First-principles data

A nanosheet of orthorhombic antimony selenide (space group Pnma) (1 layer) was studied in DFT (LDA), where its electron affinity equals 4.5 eV. Measurements on Sb2Se3 (Pnma) find an electron affinity of 4.15 eV.

Within HSE12, the (11-20) surface of SrMg2F6 (space group P-31m) (10.5 Å film) is found to have an electron affinity of 1.6 eV.

Within r2SCAN+D3(BJ)-ATM, neutral antisite selenium on the sulfur sublattice (Se(S)) (site 2 of 2) in a sheet of In8TeS2Se5 (32-atom cell) (remark: doubtful) is found to have an electron affinity of 4.1 eV.

The (100) face of Zn3Cd3S4Se2 (space group C2) (6.0 Å film) was studied in DFT (PBEsol), where its electron affinity equals 3.9 eV.

The (11-20) face of BiPbCsCl6 (space group P312) (14.6 Å film) was studied in PBEsol+D3(BJ), where its electron affinity equals 3.3 eV.

Within PBEsol+D3(BJ), the (010) face of ZnBeTe2 (space group Cm) (4.1 Å film) is found to have an electron affinity of 2.7 eV.

Within BEEF-vdW, the (100) face of Ag2AuSiSe4 (space group I-42m) (11.5 Å film) is found to have an electron affinity of 5.9 eV.

Within DFT (PBEsol), the (100) face of Hg2SeTe (space group P-4m2) (11.2 Å film) is found to have an electron affinity of 4.7 eV.

The (111) surface of Cs2CeCl6 (space group Fm-3m) (12.2 Å film) was studied in DFT (r2SCAN), where its electron affinity equals 5.4 eV.

The (100) face of AlMg2NaSe4 (space group I-42m) (12.6 Å film) was studied in hybrid DFT (HSE06), where its electron affinity equals 3.7 eV.

A nanosheet of BiSbSe2Te (space group R3m) (2 layers) was studied in r2SCAN+D4, where its electron affinity equals 4.7 eV.

A nanosheet of ThNI (thorium nitride iodide) (space group P4/nmm) (1 layer) was studied in r2SCAN+D3(BJ), where its electron affinity equals 3.0 eV.